- tetragonal TlNa2SbSe4 (I-42m): r2SCAN-L formation energy per atom -0.69 eV atom⁻¹
- hexagonal Ga3NiSc3Si2 (P-62m): DFT-PBEsol lowest optical-branch frequency at the BZ center (negative for an imaginary mode) 135.2 cm^-1, phonon-limited basal-plane resistivity at 300 K 25.97 μΩ cm, phonon-limited electrical resistivity ρ_c at 300 K 45.77 μΩ cm, total EPC strength λ 0.300, conduction-electron mean free path at 300 K 7.281 nm
- tetragonal CuPt (P4/nmm): DFT-r2SCAN bulk resistivity at room temperature 5.4 μΩ cm
- theta-Al2Cu (I4/mcm): r2SCAN+rVV10 electronic density of states near the Fermi level (within about 0.4 eV) 0.318 states/eV per atom